crystal & symmetry & functional & result \\
\hline
monoclinic Ti$_{5}$Ta$_{4}$Nb & C2/m & r2SCAN & density of states at the Fermi level with spin-orbit coupling 1.41 per eV per atom; cohesive energy per atom with spin-orbit coupling (SOC) 5.90 eV per atom \\
monoclinic FrReCl$_{6}$ & C2/c & r²SCAN+rVV10 & density of states at the Fermi level with spin-orbit coupling 0.40 per eV per atom \\
orthorhombic Sr$_{2}$IrPtGa$_{4}$ & Amm2 & r2SCAN & density of states at the Fermi level with spin-orbit coupling 0.43 per eV per atom \\
monoclinic Rb$_{3}$Ce$_{2}$ThSe$_{6}$ & C2/m & r²SCAN+rVV10 & density of states at the Fermi level with spin-orbit coupling 0.71 per eV per atom \\
Ni2PtBi6 & P-31m & r²SCAN+rVV10 & density of states at the Fermi level with spin-orbit coupling 0.36 per eV per atom \\
tetragonal ZrPd$_{6}$Pt$_{2}$ & P4$_{2}$/mnm & r2SCAN & density of states at the Fermi level with spin-orbit coupling 0.97 per eV per atom \\
tetragonal Ca$_{2}$Ni$_{3}$IrSn$_{4}$ & P$\bar{4}$m2 & r2SCAN & density of states at the Fermi level with spin-orbit coupling 0.45 per eV per atom \\
monoclinic ZrMnAu$_{6}$ & C2/m & r2SCAN & density of states at the Fermi level with spin-orbit coupling 0.36 per eV per atom \\
tetragonal AgInBi$_{2}$ & P4/mmm & r²SCAN+rVV10 & density of states at the Fermi level with spin-orbit coupling 0.37 per eV per atom \\
tetragonal La$_{2}$Pd$_{4}$AuAl$_{3}$ & P$\bar{4}$m2 & r2SCAN & density of states at the Fermi level with spin-orbit coupling 0.55 per eV per atom \\
monoclinic Ti$_{4}$CSb & C2/c & r2SCAN & density of states at the Fermi level with spin-orbit coupling 0.68 per eV per atom \\
orthorhombic PtInGa$_{2}$ & Cmcm & r2SCAN & density of states at the Fermi level with spin-orbit coupling 0.25 per eV per atom \\
rhombohedral MgPt$_{6}$Al$_{8}$ & R$\bar{3}$ & r2SCAN & density of states at the Fermi level with spin-orbit coupling 0.22 per eV per atom; cohesive energy per atom with spin-orbit coupling (SOC) 5.12 eV per atom \\
cubic Ba$_{2}$ZnSbO$_{6}$ & Fm$\bar{3}$m & r2SCAN & density of states at the Fermi level with spin-orbit coupling 0.66 per eV per atom \\
ZrNi2Sn2 & P4/nmm & r2SCAN & density of states at the Fermi level with spin-orbit coupling 0.41 per eV per atom \\
monoclinic Tl$_{3}$Pu$_{2}$HfSe$_{6}$ & C2/m & r²SCAN+rVV10 & density of states at the Fermi level with spin-orbit coupling 0.58 per eV per atom \\